Simulation summary

hexagonal Be$_{3}$N$_{2}$, temperature: 300, bands: hse06, carriers: electrons, doping: 19 by phonons at Γ and the response to a field (r²SCAN+rVV10) → total (electronic + ionic) dielectric constant passed to AMSET 17.7, effective phonon energy for polar optical scattering 99 meV
Sn$_{3}$As$_{3}$P (I2$_{1}$3), temperature: 900, bands: hse06, carriers: holes, doping: 19 by phonons at Γ and the response to a field (r²SCAN+rVV10) → total (electronic + ionic) dielectric constant passed to AMSET 16.8, effective phonon energy for polar optical scattering 27 meV
Li$_{2}$Cu$_{7}$NbV$_{2}$Te$_{12}$ (Cmm2), temperature: 600, bands: hse06, carriers: holes, doping: 19 by phonons at Γ and the response to a field (r²SCAN) → total (electronic + ionic) dielectric constant passed to AMSET 11.4, effective phonon energy for polar optical scattering 10 meV
monoclinic Ga2S3 (Cc), temperature: 300, bands: hse06, carriers: electrons, doping: 19 by phonons at Γ and the response to a field (r²SCAN) → total (electronic + ionic) dielectric constant passed to AMSET 9.3, effective phonon energy for polar optical scattering 31 meV
OsW$_{2}$Te$_{4}$ (P$\bar{1}$), temperature: 600, bands: hse06, carriers: holes, doping: 19 by phonons at Γ and the response to a field (r²SCAN) → total (electronic + ionic) dielectric constant passed to AMSET 16.2, effective phonon energy for polar optical scattering 19 meV
Se$_{3}$S (P3$_{1}$21), temperature: 600, bands: hse06, carriers: holes, doping: 19 by phonons at Γ and the response to a field (r²SCAN+rVV10) → total (electronic + ionic) dielectric constant passed to AMSET 9.5, effective phonon energy for polar optical scattering 17 meV
Pb4SbP3 (P-3), temperature: 600, bands: hse06, carriers: holes, doping: 19 by phonons at Γ and the response to a field (r²SCAN+rVV10) → total (electronic + ionic) dielectric constant passed to AMSET 18.8, effective phonon energy for polar optical scattering 17 meV
AlPTe4 (P-42c), temperature: 900, bands: hse06, carriers: electrons, doping: 19 by phonons at Γ and the response to a field (r²SCAN+rVV10) → total (electronic + ionic) dielectric constant passed to AMSET 14.0, effective phonon energy for polar optical scattering 11 meV
Cu$_{4}$MgNb$_{2}$Te$_{8}$ (C222), temperature: 600, bands: hse06, carriers: holes, doping: 19 by phonons at Γ and the response to a field (r²SCAN) → total (electronic + ionic) dielectric constant passed to AMSET 8.2, effective phonon energy for polar optical scattering 21 meV
α-SnS (Pnma), temperature: 300, bands: hse06, carriers: holes, doping: 19 by phonons at Γ and the response to a field (r²SCAN+rVV10) → total (electronic + ionic) dielectric constant passed to AMSET 27.6, effective phonon energy for polar optical scattering 32 meV
Bi$_{4}$CuGeIr$_{7}$Te$_{3}$Se$_{8}$ (R3), temperature: 600, bands: hse06, carriers: electrons, doping: 19 by phonons at Γ and the response to a field (r²SCAN) → total (electronic + ionic) dielectric constant passed to AMSET 31.4, effective phonon energy for polar optical scattering 9 meV
MgCd2ZnO4 (Imma) by phonons at Γ and the response to a field (r²SCAN) → total (electronic + ionic) dielectric constant passed to AMSET 18.0, effective phonon energy for polar optical scattering 63 meV
Ra$_{3}$GaN$_{3}$ (Pnma), temperature: 900, bands: hse06, carriers: electrons, doping: 19 by phonons at Γ and the response to a field (r²SCAN) → total (electronic + ionic) dielectric constant passed to AMSET 18.5, effective phonon energy for polar optical scattering 32 meV
Ag$_{2}$HfO$_{3}$ (R3c), temperature: 900, bands: hse06, carriers: electrons, doping: 19 by phonons at Γ and the response to a field (r²SCAN) → total (electronic + ionic) dielectric constant passed to AMSET 10.9, effective phonon energy for polar optical scattering 57 meV
Tl$_{3}$InTe$_{4}$ (I$\bar{4}$2m), temperature: 600, bands: hse06, carriers: electrons, doping: 19 by phonons at Γ and the response to a field (r²SCAN+rVV10) → total (electronic + ionic) dielectric constant passed to AMSET 33.4, effective phonon energy for polar optical scattering 9 meV
InBP$_{2}$ (I$\bar{4}$2d), temperature: 300, bands: hse06, carriers: holes, doping: 19 by phonons at Γ and the response to a field (r²SCAN+rVV10) → total (electronic + ionic) dielectric constant passed to AMSET 12.8, effective phonon energy for polar optical scattering 30 meV
Sr3Hg3Sb4 (I-43d), temperature: 300, bands: hse06, carriers: electrons, doping: 19 by phonons at Γ and the response to a field (r²SCAN) → total (electronic + ionic) dielectric constant passed to AMSET 41.4, effective phonon energy for polar optical scattering 11 meV
Sr$_{6}$Sn$_{2}$NH (Fm$\bar{3}$m), temperature: 600, bands: hse06, carriers: holes, doping: 19 by phonons at Γ and the response to a field (r²SCAN) → total (electronic + ionic) dielectric constant passed to AMSET 30.1, effective phonon energy for polar optical scattering 19 meV
Zn$_{2}$GeTe$_{4}$ (I$\bar{4}$), temperature: 600, bands: hse06, carriers: electrons, doping: 19 by phonons at Γ and the response to a field (r²SCAN+rVV10) → total (electronic + ionic) dielectric constant passed to AMSET 12.9, effective phonon energy for polar optical scattering 22 meV
InGaTeSe (R3m), temperature: 300, bands: hse06, carriers: electrons, doping: 19 by phonons at Γ and the response to a field (r²SCAN+rVV10) → total (electronic + ionic) dielectric constant passed to AMSET 10.1, effective phonon energy for polar optical scattering 25 meV
BaSnGeAs$_{2}$ (P4$_{2}$mc), temperature: 300, bands: hse06, carriers: electrons, doping: 19 by phonons at Γ and the response to a field (r²SCAN) → total (electronic + ionic) dielectric constant passed to AMSET 21.6, effective phonon energy for polar optical scattering 14 meV
Cu2ZnTiTe4 (P-42m), temperature: 600, bands: hse06, carriers: holes, doping: 19 by phonons at Γ and the response to a field (r²SCAN) → total (electronic + ionic) dielectric constant passed to AMSET 9.2, effective phonon energy for polar optical scattering 19 meV
Y$_{3}$AlPo$_{6}$ (Cmc2$_{1}$), temperature: 900, bands: hse06, carriers: holes, doping: 19 by phonons at Γ and the response to a field (r²SCAN) → total (electronic + ionic) dielectric constant passed to AMSET 16.3, effective phonon energy for polar optical scattering 19 meV
La3Au3Bi2Sb2 (I213), temperature: 900, bands: hse06, carriers: holes, doping: 19 by phonons at Γ and the response to a field (r²SCAN) → total (electronic + ionic) dielectric constant passed to AMSET 32.0, effective phonon energy for polar optical scattering 12 meV
Te7S2 (C2), temperature: 300, bands: hse06, carriers: electrons, doping: 19 by phonons at Γ and the response to a field (r²SCAN+rVV10) → total (electronic + ionic) dielectric constant passed to AMSET 25.7, effective phonon energy for polar optical scattering 13 meV
Sb2Te3 (P-3m1), temperature: 600, bands: hse06, carriers: electrons, doping: 19 by phonons at Γ and the response to a field (r²SCAN+rVV10) → total (electronic + ionic) dielectric constant passed to AMSET 97.1, effective phonon energy for polar optical scattering 18 meV
Au2SbAsTe2 (Cc), temperature: 600, bands: hse06, carriers: electrons, doping: 19 by phonons at Γ and the response to a field (r²SCAN+rVV10) → total (electronic + ionic) dielectric constant passed to AMSET 36.1, effective phonon energy for polar optical scattering 14 meV
cubic perovskite BaSnO$_{3}$ by phonons at Γ and the response to a field (r²SCAN) → total (electronic + ionic) dielectric constant passed to AMSET 18.3, effective phonon energy for polar optical scattering 54 meV
Ba$_{2}$AuP (Fm$\bar{3}$m), temperature: 600, bands: hse06, carriers: electrons, doping: 19 by phonons at Γ and the response to a field (r²SCAN) → total (electronic + ionic) dielectric constant passed to AMSET 32.9, effective phonon energy for polar optical scattering 25 meV
Zn$_{2}$AuGaTe$_{4}$ (I$\bar{4}$2m), temperature: 600, bands: hse06, carriers: holes, doping: 19 by phonons at Γ and the response to a field (r²SCAN+rVV10) → total (electronic + ionic) dielectric constant passed to AMSET 13.0, effective phonon energy for polar optical scattering 22 meV
In$_{2}$Ga$_{2}$SnTe$_{4}$ (C2), temperature: 600, bands: hse06, carriers: electrons, doping: 19 by phonons at Γ and the response to a field (r²SCAN+rVV10) → total (electronic + ionic) dielectric constant passed to AMSET 13.7, effective phonon energy for polar optical scattering 18 meV
SbBr3 (Pnma) by phonons at Γ and the response to a field (r²SCAN+rVV10) → total (electronic + ionic) dielectric constant passed to AMSET 6.6, effective phonon energy for polar optical scattering 17 meV